{"compound": "an extra La atom in amorphous Ga2O3", "system": "charge +1, Fermi level at mid-gap, mean over cells' lowest sites", "method": "DD-PBE0 on r2SCAN geometries", "remark": "not checked against measurements; a learned potential made the glass", "solution energy (against a free La atom) [eV]": -9.57}
{"compound": "the reaction SiClN(C(CH3)(NCH(CH3)2))(CH(CH3)2)* → iPr-amd* + SiCl* on Si-terminated CoSi2(111)", "system": "iPr-amd: N,N'-diisopropylacetamidinate", "method": "optB88-vdW//rev-vdW-DF2", "remark": "not checked against measurements", "reaction energy (each species adsorbed separately) [eV]": 0.30}